Calculated properties

formula	space group	system	method	result
KCr3S5	C2/m	at 600 K	r2SCAN meta-GGA	lattice thermal conductivity κ$_{L}$ in the a direction 1.3 W/(m K); lattice thermal conductivity along [010] 4.9 W/(m K); lattice thermal conductivity κ$_{l}$ in the c direction 2.3 W/(m K)
rock-salt KCl	Fm-3m	-	r2SCAN+rVV10	vibrational free energy at 50 K 22 meV/atom; vibrational free energy at 100 K 17 meV/atom; vibrational free energy at 200 K -8 meV/atom; vibrational free energy at 298 K -44 meV/atom; vibrational free energy at 600 K -199 meV/atom; vibrational free energy at 1000 K -464 meV/atom